First-principles data

We ran a fit to the RPA's screening (on r2SCAN's bands) on chalcopyrite BeSnP2 and found that its range-separation parameter μ is 1.25 Å⁻¹.

We ran DFT (r2SCAN) on SrCu3Ru4O12 (Im-3, no. 204) and found that its largest atom-resolved magnetic moment is 0.94 Bohr magnetons, its magnetic polarization J is 0.28 T and its unsigned degree of spin polarisation at E_F is 100 %.

We ran r2SCAN+rVV10 on B2 YAg and found that its density ρ is 6.96 g/cm3, its atomisation energy per atom is 4.07 eV/atom and its density of states at the Fermi level is 0.554 per eV per atom.

When Sc4C3 (I-43d, no. 220) is calculated with DFT (r2SCAN), the ion-clamped dielectric constant (r²SCAN) is 16.50.